Simulation summary

Task: estimate the PBEsol result for neutral antisite Sr on the Ca sublattice (Sr$_{\mathrm{Ca}}$) in Ca$_2$Sb$_3$Sr$_3$ (P6$_3$/mcm) (32-atom supercell).
Answer: density of states within about 0.4 eV of the Fermi energy 0.347 states/eV per atom

Task: estimate the HSE06 result for B incorporated on the N sublattice (B$_{\mathrm{N}}$) in Hf$_3$NZn$_3$ (Fd-3m) (sublattice concentration 1/4).
Answer: energy of substitution 2.5 eV

Task: estimate the WC result for a neutral Ti vacancy (V$_{\mathrm{Ti}}$) in O$_5$Sr$_2$Ti$_2$ (P4/mmm) (36-atom supercell).
Answer: density of states within about 0.4 eV of the Fermi energy 0.322 states/eV per atom

Task: estimate the N12-SX result for the (010) surface of K2Li2HfSe4 (C2/m) (4.0 Å film).
Answer: calculated smallest valence-to-conduction band gap at the same k-point 3.551 eV

Q: What does r²SCAN give for CrFrSe$_2$(11-20) (R-3m) (film 3.9 angstroms in thickness)?
A: The magnetic moment per atom is 0.8 μB/atom.

Q: What does mBEEF give for CdGeK$_2$Se$_4$(100) (I-42m) (film 11.9 angstroms in thickness)?
A: The ionisation energy is 6.1 eV.

Q: What does r²SCAN+rVV10 give for a sheet of ScInTe3 (Cmc21) (1 layer)?
A: The cleavage energy E$_{cl}$ is 0.3 J m-2.

Q: What does HISS give for full-Heusler Ru$_2$SiTi(110) (film 10.5 angstroms in thickness) (remark: doubtful: it includes the strain energy of another functional's geometry)?
A: The surface energy is 3.2 J m-2.